Simulation summary

When butanal adsorbed on a-SiO₂ slab with 4.1 surface OH per nm² (A = 1.45 nm² per cell) is calculated with ωB97M-V//r2SCAN+rVV10 (remark: not checked against measurements; one patch of a glass that a learned potential made; the slab has a lower form), the molecular adsorption energy (negative if bound) is -1.19 eV.